{"formula": "pristine Ag(111)", "case": "ordered monolayer of the alkyne C6H10 (R-C≡CH → RCC* + ½ H2, R = butyl), 3.97 × 10¹⁴ molecules/cm², 2 per cell", "xc": "rev-vdW-DF2", "remark": "this kind of calculation missed its lab check", "SAM thickness (uncoated surface's top atom to molecules' top atom, H atoms excluded) [Å]": 5.5}
{"formula": "an extra Be atom in amorphous W4N", "case": "relaxed from the largest voids, mean over sites", "xc": "PBEsol on r2SCAN geometries", "remark": "not checked against measurements; a learned potential made the glass; the glass settled further at some sites", "solution energy relative to bulk Be [eV]": -0.40}